Simulation summary

When CrNbTi [Imma] is calculated with r2SCAN, the absolute value of eQV_zz/h at the niobium nucleus is 41.9 MHz, the highest ν_NQR(Nb) is 6.70 MHz, the chromium electric field gradient (Vzz) is -1.73 ×10²¹ V/m², the electric field gradient asymmetry η at the chromium nucleus is 0.35, the absolute value of eQV_zz/h at the chromium nucleus is 6.27 MHz and the highest ν_NQR(Cr) is 3.20 MHz.